Simulation summary

Li6NiF8 (Fm-3m) by HSE06 => largest magnitude of the magnetisation integrated over one Ni-centred atomic sphere 1.73 μ_B
Ni2SnSb (P-6m2) by r2SCAN => real permittivity ε′ at 633 nm -2.0, dielectric loss factor ε″ at 633 nm wavelength 16
CoNiPd2 (P4/mmm, no. 123) by r2SCAN => average Bader volume per Co atom 10.6 Å^3, average Bader volume per Ni atom 11.1 Å^3, average Bader volume per Pd atom 15.4 Å^3
CsRb3Zn2F9 (P-3m1, no. 164) by r2SCAN => minimum Zn–F interatomic distance 1.92 Å, minimum Rb–F interatomic distance 2.86 Å, minimum Cs–F interatomic distance 2.87 Å